First-principles data

CaO2H2 (space group P-3m1); DFT-HSE06; theoretical least direct gap 5.88 eV; density 2.20 g/cm³; energy above competing phases -46 meV/atom [experiment: density = 2.23 g/cm³ (298 K)]
Pt2MgSc (space group P4/mmm); DFT-r2SCAN; net magnetic moment 0.00 μB per atom
MnNbCl6 (space group C2/c); r²SCAN+U+rVV10 (remark: the magnetic order is undecided); largest atomic moment 4.44 μB; magnetisation 0.23 T; lead of parallel spins over the best other order -3 meV per magnetic atom
Zn2MgP2 (space group F-43m); HSEsol; theoretical band gap 0.98 eV